Simulation summary

full-Heusler NbNi2Ga, (110) surface plane, 8.4 Å thick | vdW-DF-cx | electron work function 4.14 eV
CaCu4Zn4, slab cut parallel to the (101) plane, thickness t ≈ 11 Å (ordered-cell indices) | OFR2 | electron work function 4.15 eV
Nb3As2P (Imm2), (010) surface plane, 15.2 Å thick | GAM | electron work function 4.49 eV
Cu7GaSi2 (I4/mmm), (100) surface plane, 7.9 Å thick | DFT (LDA) | electron work function 4.93 eV
Ta3WMo8 (Immm), (001) surface plane, 14.3 Å thick | r²SCAN+rVV10 | electron work function 4.18 eV
scandium monoxide (R-3m), (11-20) surface plane, 13.1 Å thick | DFT-r2SCAN | electron work function 2.67 eV
BiSb3Se4Te2, Br_Te center (next to 1 Bi and 5 Sb) in a sheet, 1-in-4 replacement | DFT-PBEsol (remark: doubtful) | electron work function 4.54 eV
LaZnSi (I-4m2), (100) surface plane, 8.5 Å thick | r²SCAN+SOC | electron work function 3.32 eV
Ti2Rh3 (I4/mmm), (001) surface, 7.5 Å film | rev-vdW-DF2 (remark: doubtful) | electron work function 4.67 eV
LaRu (P63/mmc), (11-20) surface plane, 7.3 Å thick | DFT-r2SCAN | electron work function 3.12 eV
BaCoAuP (P4/nmm), (100) surface plane, 3.8 Å thick | BEEF-vdW | electron work function 4.32 eV
Zr6C5 (C2/m), (110) surface plane, 4.7 Å thick | DFT-r2SCAN | electron work function 2.75 eV
NbV4Fe5 (P4/mmm), (110) surface, 5.9 Å film | DFT-r2SCAN (remark: doubtful) | electron work function 4.51 eV
Pt2NiCu5 (R3m), (11-20) surface plane, 5.3 Å thick | DFT-PBEsol | electron work function 4.77 eV
Hf2ZnSi, (010) film, about 9 Å thick (on the ordered crystal's own axes), with Ga for the outermost Zn | DFT-HSE06 | electron work function 4.09 eV
CaLaPd2As2 (P-3m1), (11-20) surface plane, 4.3 Å thick | DFT-r2SCAN | electron work function 4.04 eV
Zr3TaSi2 (Fmm2), (110) surface plane, 6.8 Å thick | DFT-PBEsol | electron work function 3.50 eV
HfGe (Fm-3m), (001) surface plane, 21.5 Å thick | DFT-PBEsol | electron work function 4.42 eV
NbWMo2 (F-43m), (110) surface plane, 6.7 Å thick | HISS | electron work function 4.77 eV
Ti2Ru3Al (P4/mmm), (101) surface plane, 8.6 Å thick | DFT-r2SCAN | electron work function 3.56 eV
In2CoNiSb2, slab cut parallel to the (11-20) plane, t_film ≈ 9 Å, surface ∥ parent {110}_cubic, outermost Co → Au | DFT-r2SCAN (remark: doubtful) | electron work function 4.31 eV
Sc5AsSe5 (C2/m), (100) surface plane, 11.4 Å thick | DFT-r2SCAN | electron work function 3.68 eV
SrZn (Pnma), (001) surface plane, 15.5 Å thick | r²SCAN-L | electron work function 2.69 eV
tantalum ditelluride, vanadium atom occupying a Ta lattice site in a sheet, 1-in-12 replacement | DFT-PBEsol | electron work function 4.96 eV